- titanium trisulphide (space group P2$_1$/m, monoclinic): r2SCAN+rVV10 theoretical band-gap energy 0.48 eV [measured: band gap 1.3 eV]
- calcium ferrite-type NaScTiO$_4$: r2SCAN meta-GGA E$_{ST}$ (electron) 0.64 eV, electron polaron level depth (E$_{CBM}$ − ε$_{pol}$) 1.59 eV, depth of the self-trapped electron level on Ti 1.59 eV
- Si2Se3F2 (space group Pmn21): r2SCAN+rVV10 volume 25.0 Å³/atom
- WS$_2$ with 10^20.4 tantalum dopant atoms per cubic centimetre, synthesized at 950 °C with the anion share set to 0.3: r2SCAN (remark: an upper limit) base-10 logarithm of the compensating charge per cubic centimeter 12
- Ca$_3$Si$_4$ (space group Imma, orthorhombic): r2SCAN meta-GGA volume 22.2 Å³/atom
- InAs$_4$O$_6$I (space group P6/mmm, hexagonal): r2SCAN+rVV10 crystal density 4.78 g/cm3, ΔE vs. competing phases 96 meV/atom, atomisation energy per atom 3.94 eV per atom
- BiCuTe$_2$ (space group P3m1, trigonal): r2SCAN+rVV10 total magnetic moment per atom 0.00 μ_B/atom
- LaPt$_2$ (space group P6$_3$/mmc, hexagonal): r2SCAN meta-GGA crystal density 14.55 g/cm3, ΔE vs. competing phases 83 meV/atom, atomisation energy per atom 6.18 eV per atom, total density of states (TDOS) at E$_F$ 0.59 per eV per atom
- Tl$_3$SbTeS$_2$ (space group Cm, monoclinic): HSE06+D3 theoretical direct gap E$_g$^dir 0.73 eV, crystal density 7.58 g/cm3, ΔE vs. competing phases 66 meV/atom
- (11-20) LiAlPH surface (space group P3m1, trigonal): r2SCAN+rVV10 γ$_{surf}$ 0.92 J m-2
- orthorhombic perovskite sodium magnesium hydride: r2SCAN meta-GGA theoretical band-gap energy 4.14 eV
- orthorhombic plumbous oxide: optB86b-vdW theoretical band-gap energy 2.02 eV [measured: band gap 2.8 eV (massicot (β), approximate value)]
- (110) Ca$_3$SiO surface (space group Pm-3m, cubic), different surface termination: r2SCAN meta-GGA (remark: may be polar) γ$_{surf}$ 1.50 J m-2
- Ba$_2$LuIn$_3$O$_8$ (space group Pmc2$_1$, orthorhombic): HSE06 hybrid DFT theoretical band-gap energy 3.68 eV
- BaAl$_2$Se$_4$ (space group Cccm, orthorhombic): a fit to the RPA's screening (on r2SCAN's bands) screening parameter 1.17 Å⁻¹
- HfO2: the (−111) surface of monoclinic HfO2 with 1 C, 2 F and 3 H added, structure 9307b4: PBEsol energy relative to the starting structure -1.41 eV
- U$_2$O$_2$TeS (space group P4mm, tetragonal): r2SCAN meta-GGA (remark: the magnetic order is undecided) total magnetic moment per atom 0.67 μ_B/atom
- AlAs with 10^18.4 beryllium dopant atoms per cubic centimetre, synthesized at 450 °C with the anion share set to 0.55: r2SCAN log10 hole carrier concentration (cm-3) 18.20, acceptor binding energy 0.0578 eV, solute supersaturation Δμ 0.0460 eV
- TlAlF6 (space group R-3): r2SCAN meta-GGA maximum eigenvalue of the hole effective-mass tensor 4.00 m_0, splitting between the top two valence bands at the VBM 0.11 eV, minimum interband spacing to the next-higher band over near-edge electron states 5.00 eV, closest approach in energy of the top valence band to the next lower band around the VBM 0.03 eV
- InZrF7 (space group P21): r2SCAN+rVV10, averaged at 300 K mean hole effective mass m$_h$* 41.31 m_0
- (103) Cs$_5$Ca$_2$Sn$_2$Cl$_{13}$ surface (space group I4mm, tetragonal): r2SCAN+rVV10 γ$_{surf}$ 0.26 J m-2
- CaCu$_2$Si$_2$ (space group I4/mmm, tetragonal): r2SCAN meta-GGA crystal density 4.62 g/cm3, ΔE vs. competing phases -35 meV/atom, atomisation energy per atom 4.27 eV per atom, total density of states (TDOS) at E$_F$ 0.29 per eV per atom
- Nb$_2$CAs MAX phase (space group P6$_3$/mmc, hexagonal): r2SCAN meta-GGA total magnetic moment per atom 0.00 μ_B/atom
- (001) surface of Ge-containing Si at a relative H chemical potential of −0.38 eV: r2SCAN meta-GGA surface energy (E$_{surf}$) 0.711 J m-2, potential for clearing -1.06 eV, absolute chemical potential offset from the nearest phase boundary 0.22 eV